crystal; system; functional; remark; Fermi-level-referenced band shift from the defect at cation plane 1 [eV]; Fermi-level-referenced band shift from the defect at cation plane 2 [eV]; Fermi-level-referenced band shift from the defect at cation plane 3 [eV]; Fermi-level-referenced band shift from the defect at cation plane 4 [eV]; Fermi-level-referenced band shift from the defect at cation plane 5 [eV]; Fermi-level-referenced band shift from the defect at cation plane 6 [eV]
wurtzite-phase Al0.67Sc0.33N(0001) layer between two molybdenum (110) contacts held at the same potential; 8 cation planes thick, ordered alloy with zigzag chains of the rarer cation, bcc Mo strained to fit the film, abrupt single-domain model, polarized from bottom to top, with one N vacancy in the layer of cation plane 6 from the bottom, one per 83 Å², neutral cell, planes counted from the interface that the polarization points away from; r2SCAN+rVV10; not checked against measurements; -0.03; -0.11; -0.21; -0.34; -0.44; -0.55
wurtzite-phase Al0.67Sc0.33N(0001) layer between two platinum (111) contacts held at the same potential; 8 cation planes thick, ordered alloy with zigzag chains of the rarer cation, fcc Pt strained to fit the film, abrupt single-domain model, polarized from bottom to top, with one N vacancy in the layer of cation plane 7 from the bottom, one per 55 Å², neutral cell, planes counted from the interface that the polarization points away from; r2SCAN+rVV10; not checked against measurements; -0.09; -0.18; -0.30; -0.44; -0.55; -0.59
short-circuited Cu(111)/Pca2_1-Hf0.5Zr0.5O2(001)/Cu(111) heterostructure; 8 cation planes thick, ordered alloy, fcc Cu strained to fit the film, abrupt single-domain model, polarization counted from cubic fluorite, polarized from bottom to top, with one O moved from the film's outermost layer into the electrode at the top interface, one per 79 Å², neutral cell, planes counted from the interface that the polarization points away from; r2SCAN+rVV10; not checked against measurements; -0.04; -0.06; -0.07; -0.09; -0.10; -0.14